Computed values

r²SCAN+rVV10 predicts that interstitial H in SrCaTe2 (space group R-3m) has a binding energy of a single interstitial H atom of -1.75 eV, a ΔV_rel(H_i) of 0.1 Å^3 and a change in total magnetic moment of the cell on adding one H atom of 1 μ_B.

r²SCAN+rVV10 predicts that Sn5MnO12(1 0 0) (space group Pmmm) has a surface energy γ of 1.44 J m⁻².